Compound, Case, Method, Remark, Log10 of the uptake rate on TiN(100) over that on Si3N4 (150 °C), Log10 of the uptake rate on TiN(100) over that on Si3N4 (250 °C)
"clean TiN(100) versus NH₂/NH-terminated amorphous Si₃N₄ (4.3 and 4.3 nm⁻², respectively)", "initial uptake of RuO4 after the inhibitor trimethoxy(propyl)silane (100 Pa; a layer with a one-molecule gap in each cell wherever it stays), precursor pressure of 10 Pa", transition-state theory on rev-vdW-DF2//r2SCAN+rVV10 (no better than guessing on published processes), "this method missed its lab check on sticking probabilities; first steps on ideal surfaces, not a film's selectivity; one patch of a glass that a learned potential made; the slab has a lower form; this approach missed its lab check on selectivity", 9.5, 9.0